| Compound | Case | Theory | Remark | Result |
|---|---|---|---|---|
| amorphous InGaZnO$_{4}$ generated with a cooling rate of 3 K/ps | Zn atom (bonded to 4 O at 1.94 to 2.09 Å), quenched structure 7, no defects | r²SCAN with semicore states | such values missed their lab check; a learned potential made the glass; the sign means little, as η is near 1 | zinc-67 quadrupolar coupling C_Q 18.4 MHz |
| amorphous Ga-Zn-O with Ga:Zn = 1:5 | Zn atom (bonded to 4 O; 4.00 Å from the defect) at interstitial H (charge -1; as H on metal; nearest metals Zn at 1.7 Å, Zn at 2.0 Å, Zn at 2.2 Å, Zn at 3.0 Å and Ga at 3.2 Å) | DFT-r2SCAN | such values missed their lab check; a learned potential made the glass; usually not the lowest form at this charge | zinc-67 quadrupolar coupling C_Q -18.0 MHz; EFG tensor asymmetry 0.86 |
| amorphous In-Ga-Zn oxide (In:Ga:Zn = 1:1:2) | Zn atom (bonded to 3 O; 3.35 Å from the defect) at an O vacancy (charge +2; the missing O was bonded to 1 In, 1 Ga and 2 Zn; nearest metals Zn at 2.4 Å, Zn at 2.4 Å, Ga at 2.6 Å, Zn at 3.3 Å and Ga at 3.4 Å) | LAK on r²SCAN geometries | such values missed their lab check; a learned potential made the glass; includes a lasting rearrangement of the glass | zinc-67 quadrupolar coupling C_Q 48.5 MHz |
| amorphous InGaZnO_x (In/Ga/Zn molar ratio 1/3/6) | Zn atom (bonded to 4 O; 3.98 Å from the defect) at interstitial H (charge -1; as H on metal; nearest metals Ga at 1.6 Å, Zn at 1.9 Å, Ga at 2.5 Å, Zn at 3.2 Å and Zn at 3.5 Å) | DFT-r2SCAN | such values missed their lab check; a learned potential made the glass; usually not the lowest form at this charge; the sign means little, as η is near 1 | zinc-67 quadrupolar coupling C_Q 13.8 MHz; EFG tensor asymmetry 0.92 |
| amorphous In-Zn-O with In:Zn = 1:3 | Zn atom (bonded to 4 O; 3.90 Å from the defect) at an O vacancy holding one H (charge +1; as H on metal; the missing O was bonded to 1 In and 3 Zn; nearest metals Zn at 2.0 Å, Zn at 2.0 Å, In at 2.4 Å, Zn at 2.4 Å and Zn at 3.2 Å) | DFT-r2SCAN | such values missed their lab check; a learned potential made the glass; the sign means little, as η is near 1 | zinc-67 quadrupolar coupling C_Q -16.1 MHz; EFG tensor asymmetry 0.91 |
| amorphous InGaZnO_x (In/Ga/Zn molar ratio 1/1/4) | Zn atom (bonded to 3 O; to 4 O without the defect; 1.72 Å from the defect) at an O vacancy (charge 0; the missing O was bonded to 1 In and 3 Zn; nearest metals Zn at 1.5 Å, Zn at 1.7 Å, In at 1.9 Å, Zn at 2.5 Å and Zn at 3.6 Å) | DFT-r2SCAN | such values missed their lab check; a learned potential made the glass | zinc-67 quadrupolar coupling C_Q 14.0 MHz; EFG tensor asymmetry 0.70 |